Calculated properties

At the r²SCAN+D4 level, orthorhombic HfSbTe (space group Immm) (wavelength: 633, thickness: 10) shows a chroma C* of 4, a solar-weighted absorptance of a planar surface of 52 %, a VLT of a 10 nm film of 28 % and a hyperbolic bandwidth of 0.00 eV.
At the r2SCAN meta-GGA level, rhombohedral Ti5Ru6Sb3 (space group R3m) (wavelength: 633, thickness: 10) shows a chroma C* of 1, a solar-weighted absorptance of a planar surface of 47 %, a visible light transmission (VLT) at 10 nm film thickness of 14 %, a hyperbolic bandwidth of 0.00 eV and a ΔR between polarizations at 633 nm of 2 points.
At the DFT (PBEsol) level, CaYPd4Au2 (space group I4/mmm) (wavelength: 633, thickness: 10) shows a chroma C* of 3, a solar-weighted absorptance of a planar surface of 46 %, a visible light transmission (VLT) at 10 nm film thickness of 19 %, a hyperbolic bandwidth of 0.00 eV and a ΔR between polarizations at 633 nm of 6 points.
According to DFT (PBEsol), trigonal HfBF (space group P-3m1) (wavelength: 633, thickness: 10) has a chroma C* of 15, a solar-weighted absorptance of a planar surface of 51 %, a visible light transmission (VLT) at 10 nm film thickness of 60 %, a hyperbolic bandwidth of 0.79 eV and a ΔR between polarizations at 633 nm of 12 points.
According to DFT (PBEsol), tetragonal Mg2In (space group I41/amd) (wavelength: 300, thickness: 10) has a chroma C* of 1, a solar-weighted absorptance of a planar surface of 13 %, a visible light transmission (VLT) at 10 nm film thickness of 18 %, a hyperbolic bandwidth of 0.00 eV and a ΔR between polarizations at 300 nm of 2 points.
According to DFT (PBEsol), hexagonal Au2Al6Si (space group P-62m) (wavelength: 633, thickness: 10) has a chroma C* of 3, a solar-weighted absorptance of a planar surface of 20 %, a visible light transmission (VLT) at 10 nm film thickness of 11 %, a hyperbolic bandwidth of 0.00 eV, a ΔR between polarizations at 633 nm of 1 points and a spectrally averaged (400–700 nm) volume-normalised absorption of a small nanosphere in water of 6.7 μm² per μm³.
According to DFT (PBEsol), Pd6Tl2B (space group Fm-3m) (wavelength: 633, thickness: 10) has a chroma C* of 10, a solar-weighted absorptance of a planar surface of 37 %, a visible light transmission (VLT) at 10 nm film thickness of 29 %, a hyperbolic bandwidth of 0.00 eV and a ΔR between polarizations at 633 nm of 0 points.
According to DFT (PBEsol), ThTc3C (space group Pm-3m) (wavelength: 633, thickness: 10) has a chroma C* of 3, a solar-weighted absorptance of a planar surface of 42 %, a VLT of a 10 nm film of 26 % and a hyperbolic bandwidth of 0.00 eV.
According to r2SCAN meta-GGA, hexagonal Mo3SiP2 (space group P-62m) (wavelength: 633, thickness: 10) has a chroma C* of 2, a solar-weighted absorptance of a planar surface of 51 %, a visible light transmission (VLT) at 10 nm film thickness of 27 %, a hyperbolic bandwidth of 0.00 eV and a ΔR between polarizations at 633 nm of 3 points.
At the r²SCAN+rVV10 level, hexagonal ordered YHg0.5Zn1.5 (space group P6/mmm) (wavelength: 633, thickness: 10) shows a chroma C* of 18, a solar-weighted absorptance of a planar surface of 40 %, a visible light transmission (VLT) at 10 nm film thickness of 42 %, a hyperbolic bandwidth of 0.00 eV and a ΔR between polarizations at 633 nm of 6 points.
At the DFT (PBEsol) level, cubic SrCa3Pd (space group Pm-3m) (wavelength: 633, thickness: 10) shows a chroma C* of 18, a solar-weighted absorptance of a planar surface of 35 %, a visible light transmission (VLT) at 10 nm film thickness of 54 %, a hyperbolic bandwidth of 0.00 eV, a ΔR between polarizations at 633 nm of 0 points and a spectrally averaged (400–700 nm) volume-normalised absorption of a small nanosphere in water of 54.3 μm² per μm³.
According to DFT (PBEsol), tetragonal CaTe3 (space group P4/mmm) (wavelength: 633, thickness: 10) has a chroma C* of 34, a solar-weighted absorptance of a planar surface of 19 %, a visible light transmission (VLT) at 10 nm film thickness of 73 %, a hyperbolic bandwidth of 0.00 eV and a ΔR between polarizations at 633 nm of 8 points.
According to DFT (PBE), Y2NH2 (space group P-3m1) (wavelength: 633, thickness: 10) has a chroma C* of 11, a solar-weighted absorptance of a planar surface of 66 %, a VLT of a 10 nm film of 60 % and a hyperbolic bandwidth of 0.00 eV.
At the DFT (PBEsol) level, orthorhombic ReCoB (space group Pnma) (wavelength: 450, thickness: 10) shows a chroma C* of 6, a solar-weighted absorptance of a planar surface of 37 %, a visible light transmission (VLT) at 10 nm film thickness of 13 %, a hyperbolic bandwidth of 0.00 eV and a ΔR between polarizations at 450 nm of 14 points.
At the r2SCAN meta-GGA level, tetragonal Ti2Ag2Al (space group I4/mmm) shows a chroma C* of 3, a L* of 83, a CIE b* of 1, a smallest principal plasma frequency ħω_p of 2.61 eV, a solar-weighted absorptance of a planar surface of 38 % and a negative of the ratio of the real to the imaginary part of the permittivity at 300 nm of 0.79.
According to DFT (PBEsol), tetragonal Na2Au (space group I4/mcm) (wavelength: 633, thickness: 10) has a chroma C* of 13, a solar-weighted absorptance of a planar surface of 25 %, a visible light transmission (VLT) at 10 nm film thickness of 67 %, a hyperbolic bandwidth of 0.00 eV and a ΔR between polarizations at 633 nm of 20 points.
According to DFT (PBEsol), tetragonal Ba2GaGe3F2 (space group P-4m2) (wavelength: 633, thickness: 10) has a chroma C* of 6, a solar-weighted absorptance of a planar surface of 55 %, a VLT of a 10 nm film of 43 % and a hyperbolic bandwidth of 0.31 eV.
According to r²SCAN+rVV10, LuCd2 (space group P6/mmm) (wavelength: 550, thickness: 10) has a chroma C* of 11, a solar-weighted absorptance of a planar surface of 37 %, a visible light transmission (VLT) at 10 nm film thickness of 42 %, a hyperbolic bandwidth of 0.00 eV and a ΔR between polarizations at 550 nm of 31 points.
At the DFT (PBEsol) level, Zr2CdTe (space group Fm-3m) (wavelength: 633, thickness: 10) shows a chroma C* of 7, a solar-weighted absorptance of a planar surface of 28 %, a visible light transmission (VLT) at 10 nm film thickness of 29 %, a hyperbolic bandwidth of 0.00 eV and a ΔR between polarizations at 633 nm of 0 points.
At the DFT (PBEsol) level, rhombohedral Ti2Al7C (space group R-3m) (wavelength: 633, thickness: 10) shows a chroma C* of 3, a solar-weighted absorptance of a planar surface of 17 %, a visible light transmission (VLT) at 10 nm film thickness of 11 %, a hyperbolic bandwidth of 0.00 eV and a ΔR between polarizations at 633 nm of 9 points.
At the DFT (PBEsol) level, tetragonal MgSn (space group P4/mmm) (wavelength: 532, thickness: 10) shows a chroma C* of 5, a solar-weighted absorptance of a planar surface of 18 %, a visible light transmission (VLT) at 10 nm film thickness of 18 %, a hyperbolic bandwidth of 0.10 eV and a ΔR between polarizations at 532 nm of 16 points.
At the r2SCAN meta-GGA level, trigonal BaPaNi2P2 (space group P-3m1) (wavelength: 633, thickness: 10) shows a chroma C* of 8, a solar-weighted absorptance of a planar surface of 55 %, a visible light transmission (VLT) at 10 nm film thickness of 29 %, a hyperbolic bandwidth of 0.00 eV and a ΔR between polarizations at 633 nm of 12 points.
At the DFT (PBEsol) level, tetragonal TaVP (space group I4/mmm) (wavelength: 450, thickness: 10) shows a chroma C* of 2, a solar-weighted absorptance of a planar surface of 39 %, a visible light transmission (VLT) at 10 nm film thickness of 14 %, a hyperbolic bandwidth of 0.00 eV and a ΔR between polarizations at 450 nm of 3 points.
According to DFT (PBE), hexagonal LuPdZn (space group P-62m) (wavelength: 633, thickness: 10) has a chroma C* of 6, a solar-weighted absorptance of a planar surface of 34 %, a visible light transmission (VLT) at 10 nm film thickness of 35 %, a hyperbolic bandwidth of 0.00 eV and a ΔR between polarizations at 633 nm of 3 points.